First-principles data

[r2SCAN+rVV10] a 4-atom Nb cluster on hydroxylated α-Al2O3(0001), with 15.3 bridging OH per nm² (remark: this method missed its lab check; reactions weren't searched for, so a lower one may exist): energy of a form that breaks surface bonds, relative to the lowest intact form = -1.57 eV
[r2SCAN+rVV10] supported Re2 cluster on the bare (101̄0) facet of ZnO in the wurtzite (B4) structure (remark: this method missed its lab check; reactions weren't searched for, so a lower one may exist): energy of a form that breaks surface bonds, relative to the lowest intact form = -2.63 eV
[r2SCAN+rVV10] Pd_3 cluster on W(110) with a 1/2 ML (2×1) O overlayer in threefold hollows (remark: this method missed its lab check; reactions weren't searched for, so a lower one may exist): energy of a form that breaks surface bonds, relative to the lowest intact form = -0.29 eV
[r2SCAN+rVV10] Al_3 on TiN(111):NH, with NH in all sites of the next N layer (remark: an idealized termination; this method missed its lab check; reactions weren't searched for, so a lower one may exist): energy of a form that breaks surface bonds, relative to the lowest intact form = -1.93 eV
[r2SCAN+rVV10] Cu 5-mer on clean Ge(100) reconstructed p(2×2) with buckled dimers (remark: this method missed its lab check; reactions weren't searched for, so a lower one may exist): energy of a form that breaks surface bonds, relative to the lowest intact form = -0.82 eV
[r2SCAN+rVV10] cluster of 2 rhodium atoms on a silanized, (101)-oriented α-cristobalite SiO₂ substrate with 2.4 trimethylsilyloxy and 2.4 OH groups per square nanometre (remark: this method missed its lab check; reactions weren't searched for, so a lower one may exist): energy of a form that breaks surface bonds, relative to the lowest intact form = -1.62 eV
[r2SCAN+rVV10] Mo_3/β-Si₃N₄(101̄0) with surface NH₂ and NH densities of 4.5 and 4.5 nm⁻², respectively (remark: this method missed its lab check; reactions weren't searched for, so a lower one may exist): energy of a form that breaks surface bonds, relative to the lowest intact form = -1.46 eV
[r2SCAN+rVV10] Zn_6 supported on Si(100)(2×1)-H, two H per dimer (one on each dimer atom) (remark: this method missed its lab check; reactions weren't searched for, so a lower one may exist): energy of a form that breaks surface bonds, relative to the lowest intact form = -0.20 eV
[r2SCAN+rVV10] Pd_2 cluster on the clean GaAs(110) surface (remark: this method missed its lab check; reactions weren't searched for, so a lower one may exist): energy of a form that breaks surface bonds, relative to the lowest intact form = -0.01 eV